Computed values

SrAl₄O₇(001) [C2/c] contacted by ErMg(110) [Pm3̄m]; r²SCAN+rVV10 with HSE06 band edges (remark: this method failed a lab check: a barrier's change between two metals on one substrate; 4f levels left out); Ec − EF at the interface: 1.05 eV; EF − Ev at the interface: 4.54 eV
junction between CaTi₀.₇₅Ge₀.₂₅O₃ and SrSn₀.₅Ti₀.₅O₃, coherently strained to (001)-oriented SrTiO₃; a dielectric-dependent hybrid + spin-orbit coupling (remark: this method failed a lab check: barrier for electrons); conduction band discontinuity ΔEc (positive if higher in SrSn₀.₅Ti₀.₅O₃): 0.922 eV
NiO(100) [Fm3̄m] deposited on ZnAl₂Te₄(100) [I4̄]; r²SCAN+rVV10; work of separation (WoS): 0.28 J/m^2; minimum interfacial distance: 2.95 Å; interface dipole potential step ΔV: 0.30 eV
ordered Si₀.₅Ge₀.₅ in F4̄3m; r²SCAN (remark: a coarse k-mesh leaves it low); dielectric constant ε(∞): 12.1
P-62m CaAgP(10-10) on P21/c CaTiSiO5(100); r²SCAN+rVV10 with HSE06 band edges; valence band discontinuity ΔEv (positive if higher in CaAgP): 4.31 eV; conduction band discontinuity ΔEc (positive if higher in CaAgP): -0.29 eV
CuTe(001) [Pmmn] deposited on PbTe(100) [Fm3̄m]; r²SCAN+rVV10 (remark: this method failed a lab check: work of separation); work of separation (WoS): 0.34 J/m^2
P4/mmm FePt(101) on P63/mmc MoS2(0001); r²SCAN+rVV10 with HSE06 band edges (remark: this method failed a lab check: a barrier's change between two metals on one substrate); Ec − EF at the interface: 0.54 eV; EF − Ev at the interface: 0.91 eV
ScGa2 on Si(110); r²SCAN with HSE06 band edges (remark: this method failed its lab check); Ec − EF at the interface: 0.37 eV; EF − Ev at the interface: 0.75 eV
Cd₃Mg/ZrO₂ interface; r²SCAN (remark: a learned potential made the glass); separated-electrode WF: 3.616 eV; W_sep (unrelaxed): 1.569 J/m^2
Sc₂Se₃(001) [Fddd] deposited on MgS(100) [Fm3̄m]; r²SCAN+rVV10; work of separation (WoS): 0.51 J/m^2; minimum interfacial distance: 2.76 Å; interface dipole potential step ΔV: 0.52 eV
TiPt8 on Ge(001); r²SCAN; interface energy per unit area: -0.59 J/m^2
P4mm BaTiO3(210), distorted by relaxation, on P63/mmc Ru(10-10); r²SCAN+rVV10 (remark: an idealized interface; this method failed its lab check); frozen-ion A/C of the interface: -0.6 m²/F; excess equivalent oxide thickness Δteq at fixed ionic positions: -0.2 Å